DFT results

1. ferroelectric orthorhombic HfO₂, Bi replacing Hf, in the growth environment that most promotes this defect: r²SCAN with HSE06 band edges (remark: further charges may be stable) formation energy at the VBM for charge state +1 -0.67 eV, formation energy at the VBM for charge state 0 1.45 eV, formation energy at the VBM for charge state -1 3.44 eV